First-principles data

According to HSE06 + spin-orbit coupling, hole transport in KScS₂ in R3̄m has a Seebeck coefficient S at T = 600 K and doping concentration 1e+18 cm⁻³ of 632 μV K⁻¹, a Seebeck coefficient S at T = 600 K and doping concentration 1e+19 cm⁻³ of 435 μV K⁻¹, a Seebeck coefficient S at T = 600 K and doping concentration 1e+20 cm⁻³ of 246 μV K⁻¹ and a Seebeck coefficient S at T = 600 K and doping concentration 1e+21 cm⁻³ of 79 μV K⁻¹.